Calculated properties

| compound | space group | system | theory | remark | result |
|---|---|---|---|---|---|
| ordered CsI0.25Br0.75 | Pm-3m | - | GGA-PBEsol | - | bulk modulus 12 GPa |
| Hf2SiGeO8 | P-1 | - | GGA-PBE | doubtful: it includes the strain energy of another functional's geometry | energy of mixing from Si3GeO8 and Hf3GeO8 in the C2/m structure 64.31 meV/atom |
| In2AlGaO6 | R3 | neutral O self-interstitial, relative to the pure elements, supercell of 40 atoms | SevenNet-0 (machine-learned potential) | - | formation energy 2.08 eV |
| ordered In0.5Ga0.5S | - | neutral Ga monovacancy in a sheet, 36-atom supercell | r²SCAN | - | height between the outermost atoms 5.007 Å; mean outward shift of the defect site's first shell of neighbours -0.532 Å; largest shift of a host atom 1.278 Å |
| Th2CeO6 | Immm | neutral Ce monovacancy, relative to the pure elements, supercell of 36 atoms | r²SCAN | doubtful: it includes the strain energy of another functional's geometry | formation energy 18.41 eV |
| InSi2TaO8 | I-4m2 | neutral O self-interstitial, relative to the pure elements, supercell of 36 atoms | r²SCAN | doubtful: it includes the strain energy of another functional's geometry | formation energy 2.33 eV |
| TaVRu2 | P4/mmm | - | r²SCAN | - | density of states within about 0.2 eV of the Fermi level 0.863 states/eV per atom; mean Fermi velocity 3.693 10⁵ m/s |
| ordered Ge0.4Si0.6 | R-3m | - | GGA-PBEsol | - | theoretical widest gap near the Fermi level 0.449 eV; theoretical gap between filled and empty levels 0.449 eV |
| Na2PdH4 | I4/mmm | - | GGA-PBE | - | mean electronic relative permittivity 3.535; long-wavelength refractive index (mean over directions) 1.880; birefringence (extraordinary less ordinary index) -0.029 |
| Sc2GaAlO6 | Cm | - | GGA-PBE | doubtful: it includes the strain energy of another functional's geometry | formation energy -2.92 eV per atom |
| AuPdSn2 (11-20) surface | P-3m1 | 6.3-Å-thick slab | r2SCAN+SOC | - | theoretical band gap 0.00 eV |
| Cd6S4TeSe | Cm | - | r²SCAN | - | density of states within about 0.4 eV of the Fermi level 0.074 states/eV per atom |